DFT results

Q: What does DFT-r2SCAN give for Al2TiO5 [C2/m]?
A: The calculated density is 3.40 g/cc, the energy relative to competing phases is 38 meV atom⁻¹ and the cohesive energy of the solid is 6.54 eV/atom.
As measured, Al2TiO5 (Cmcm) has a density of 3.702 g/cm³.

Q: What does HSE06+D3 give for rhombohedral ordered Ba₀.₅Sr₀.₅Te₀.₅S₀.₅ [R3m]?
A: The calculated band gap is 2.22 eV.

Task: estimate the DFT-r2SCAN result for orthorhombic ThP₂ (thorium phosphide) [Pnma].
Answer: calculated band gap 0.00 eV

Task: estimate the r2SCAN+rVV10 result for trigonal BiTiSbO₆ [P312].
Answer: calculated band gap 2.16 eV